crystal	space group	theory	result
YMgAg6	C2/m	DFT (r2SCAN)	resistivity times mean free path along worst axis 16.5 ×10⁻¹⁶ Ω m²
Ag6Sn5	C2/c	DFT (r2SCAN)	resistivity times mean free path along worst axis 16.9 ×10⁻¹⁶ Ω m²
Rh5Ir2Zn	I4/mmm	DFT (r2SCAN)	resistivity times mean free path along worst axis 9.05 ×10⁻¹⁶ Ω m²
Ba₂Ag₄GeSb₃	P4̄m2	r²SCAN+rVV10	resistivity times mean free path along worst axis 51.4 ×10⁻¹⁶ Ω m²
Sr₂PtAg₃ intermetallic	Cm	DFT (r2SCAN)	resistivity times mean free path along worst axis 30.3 ×10⁻¹⁶ Ω m²
YRhIn₄Ga intermetallic	P4/mmm	DFT (r2SCAN)	resistivity times mean free path along worst axis 23.4 ×10⁻¹⁶ Ω m²
BaSrAuGe₃ (barium strontium gold germanide)	Fmmm	DFT (r2SCAN)	resistivity times mean free path along worst axis 150 ×10⁻¹⁶ Ω m²
Ca₂RhSb₂ (calcium rhodium antimonide)	C2/m	r²SCAN+rVV10	resistivity times mean free path along worst axis 38.1 ×10⁻¹⁶ Ω m²
Ca₂MgPt₄Ga₃ intermetallic	P4̄m2	DFT (r2SCAN)	resistivity times mean free path along worst axis 23.3 ×10⁻¹⁶ Ω m²
scandium monogermanide	Immm	DFT (r2SCAN)	resistivity times mean free path along worst axis 38.9 ×10⁻¹⁶ Ω m²
NiPtZn intermetallic	Amm2	DFT (r2SCAN)	resistivity times mean free path along worst axis 15.2 ×10⁻¹⁶ Ω m²; spin polarisation of current 29 %
Sc₃As₂Se	Immm	DFT (r2SCAN)	resistivity times mean free path along worst axis 23.7 ×10⁻¹⁶ Ω m²
Ni₂TiSn intermetallic	P6₃/mmc	DFT (r2SCAN)	resistivity times mean free path along worst axis 21.8 ×10⁻¹⁶ Ω m²
AuSe₂ (gold selenide)	Pma2	DFT (r2SCAN)	resistivity times mean free path along worst axis 448 ×10⁻¹⁶ Ω m²
SrNiCu2	R-3m	DFT (r2SCAN)	resistivity times mean free path along worst axis 30.2 ×10⁻¹⁶ Ω m²
Au₄SnGe₂ (gold tin germanide)	C2/m	DFT (r2SCAN)	resistivity times mean free path along worst axis 29.6 ×10⁻¹⁶ Ω m²
CaLaPd₅As₂ (calcium lanthanum palladium arsenide)	P4/mmm	DFT (r2SCAN)	resistivity times mean free path along worst axis 41.6 ×10⁻¹⁶ Ω m²
Sr₂Pd₂ZnAl intermetallic	Ibam	DFT (r2SCAN)	resistivity times mean free path along worst axis 58.7 ×10⁻¹⁶ Ω m²
TiCuAl₂ intermetallic	P4/mmm	DFT (r2SCAN)	resistivity times mean free path along worst axis 15.6 ×10⁻¹⁶ Ω m²
Ni₂SnS₃ (nickel tin sulfide)	P3̄m1	DFT (r2SCAN)	resistivity times mean free path along worst axis 50.3 ×10⁻¹⁶ Ω m²
LaSc2Ni9	P63/mmc	DFT (r2SCAN)	resistivity times mean free path along worst axis 16.4 ×10⁻¹⁶ Ω m²; spin polarisation of current 0.0 %
Sc₆MgBi₂ intermetallic	P6̄2m	DFT (r2SCAN)	resistivity times mean free path along worst axis 40.1 ×10⁻¹⁶ Ω m²
Mn₂Co₄GaAl intermetallic	P4/mmm	DFT (r2SCAN)	resistivity times mean free path along worst axis 19.5 ×10⁻¹⁶ Ω m²; spin polarisation of current 42 %
Sr2CoPtO6	P-1	r²SCAN+U	resistivity times mean free path along worst axis 36.8 ×10⁻¹⁶ Ω m²; spin polarisation of current -100 %
MgIr₅Al₄ intermetallic	P4/mmm	DFT (r2SCAN)	resistivity times mean free path along worst axis 25.1 ×10⁻¹⁶ Ω m²
La₂Ni₃IrAs₄ (lanthanum nickel iridium arsenide)	P4̄m2	DFT (r2SCAN)	resistivity times mean free path along worst axis 35.6 ×10⁻¹⁶ Ω m²; spin polarisation of current 30 %
La₂Pt₄Zn₃Al intermetallic	P4̄m2	DFT (r2SCAN)	resistivity times mean free path along worst axis 23.2 ×10⁻¹⁶ Ω m²
Y6GeSb2Se3	C2/m	r²SCAN+rVV10	resistivity times mean free path along worst axis 26.3 ×10⁻¹⁶ Ω m²
TiIrZn2	P21/m	DFT (r2SCAN)	resistivity times mean free path along worst axis 29.1 ×10⁻¹⁶ Ω m²
Lu₅Ir₃ intermetallic	P6₃/mcm	DFT (r2SCAN)	resistivity times mean free path along worst axis 30.3 ×10⁻¹⁶ Ω m²
Pt₃Sn₂ intermetallic	Cmcm	DFT (r2SCAN)	resistivity times mean free path along worst axis 19.3 ×10⁻¹⁶ Ω m²
Nb₂RhCu intermetallic	P4/mmm	DFT (r2SCAN)	resistivity times mean free path along worst axis 7.72 ×10⁻¹⁶ Ω m²